We ran PBEsol on MgSc [C2/m] and found that its formation energy is 0.0 eV per atom.